{"formula": "rutile-structured TiO2 with 2 lanthanum substituted for titanium and 1 missing oxygen atom per 8 formula units", "case": "lowest arrangement found, (110) film clamped to the lattice of SnO2, space group P1, the ideal rutile cell's axes a ≤ b, single domain at 0 K and fixed strain", "xc": "PBEsol", "remark": "the same calculation in r2SCAN+rVV10 missed its lab check; the rutile cell is probably only metastable; the rutile cell is partly reconstructed; functionals disagree on how polar it is; for one orientation of the dopants; undoped rutile TiO2 comes out much too soft", "isotropic average of the static dielectric tensor": 19.9, "out-of-plane static κ": 15.2, "zero-frequency relative permittivity along a": 18.8, "static permittivity in the b direction": 18.8, "static relative permittivity along the c axis": 22.1}
{"formula": "(Al + V)-doped rutile TiO2 (16-f.u. cell, Ti sites substituted with 1 Al and 1 V)", "case": "lowest arrangement found, stress-free, space group Cm, the ideal rutile cell's axes a ≤ b, single domain at 0 K and fixed strain", "xc": "r2SCAN+rVV10 with PBEsol's Born charges and ε∞", "remark": "this method missed its lab check; the cell is polar, so this may be a frozen ferroelectric's response; undoped rutile TiO2 comes out much too soft", "isotropic average of the static dielectric tensor": 155, "zero-frequency relative permittivity along a": 140, "static permittivity in the b direction": 140, "static relative permittivity along the c axis": 184}
{"formula": "rutile-structured TiO2 with 1 magnesium substituted for titanium and 1 missing oxygen atom per 8 formula units", "case": "lowest arrangement found, (101) film clamped to the lattice of IrO2, space group P1, the ideal rutile cell's axes, single domain at 0 K and fixed strain", "xc": "r2SCAN+rVV10 with PBEsol's Born charges and ε∞", "remark": "this method missed its lab check; for one orientation of the dopants; undoped rutile TiO2 comes out much too soft", "isotropic average of the static dielectric tensor": 71.4, "out-of-plane static κ": 79.0, "zero-frequency relative permittivity along a": 67.5, "static permittivity in the b direction": 59.4, "static relative permittivity along the c axis": 87.5}
{"formula": "Ruddlesden-Popper Sr2TiO4", "case": "(001) film at +0.5% biaxial strain, space group I4/mmm, the ideal Ruddlesden-Popper cell's axes a ≤ b, single domain at 0 K and fixed strain", "xc": "LDA", "remark": "the same calculation in r2SCAN+rVV10 missed its lab check", "isotropic average of the static dielectric tensor": 61.6, "out-of-plane static κ": 18.0, "zero-frequency relative permittivity along a": 83.4, "static permittivity in the b direction": 83.4, "static relative permittivity along the c axis": 18.0}
{"formula": "ZrO2 with the tetragonal P42/nmc structure", "case": "clamped to the polar phase's (111) plane at -1% biaxial strain, in its own lowest orientation", "xc": "PBEsol", "remark": "the same calculation in r2SCAN+rVV10 missed its lab check", "average clamped static dielectric constant": 52.5, "out-of-plane static permittivity at fixed strain, fourfold axis about 55° from the film normal": 65.9, "smallest principal static relative permittivity, strain-clamped": 19.5, "intermediate principal static dielectric constant at constant strain": 50.7, "maximum principal static dielectric constant, strain-clamped": 87.3}
{"formula": "ZrO2 (polar orthorhombic Pca2₁) doped with Lu on 6.25% of the cation sublattice and charge-balanced by vacancies on 1.56% of O sites", "case": "stress-free, one quasi-random Zr30Lu2O63 cell", "xc": "LDA", "average clamped static dielectric constant": 24.5, "static dielectric tensor component ε11 at fixed strain, with 1 along the long axis a": 20.9, "static dielectric constant along b at fixed strain": 26.0, "low-frequency dielectric constant along [001], the polar axis, at constant strain": 26.7}
{"formula": "monoclinic (P21/c) ZrO2 with La on 12.5% of the cation sites and compensating vacancies on 3.12% of the O sites, with the dopants filling adjacent cation planes in turn, normal to the polar phase's c axis", "case": "stress-free, Zr28La4O62 cell", "xc": "LDA", "average clamped static dielectric constant": 21.8, "smallest principal static relative permittivity, strain-clamped": 18.2, "intermediate principal static dielectric constant at constant strain": 22.3, "maximum principal static dielectric constant, strain-clamped": 24.8}
{"formula": "TiO2 (anatase, 8 f.u.) with Y on 1 of the Ti sites and Cl on 1 of the O sites", "case": "lowest arrangement found, stress-free, space group Cm, the ideal anatase cell's axes a ≤ b, single domain at 0 K and fixed strain", "xc": "r2SCAN+rVV10 with PBEsol's Born charges and ε∞", "remark": "this method missed its lab check; a very soft mode makes the permittivity uncertain along one axis; functionals disagree over twofold along one direction; functionals give different space groups; the cell is polar, so this may be a frozen ferroelectric's response", "isotropic average of the static dielectric tensor": 92.7, "zero-frequency relative permittivity along a": 210, "static permittivity in the b direction": 40.9, "static relative permittivity along the c axis": 26.6}